First-principles data

With SevenNet-0 (machine-learned potential), we obtain for PtRuCr₂ (Pmmm) a bulk modulus of 249 GPa.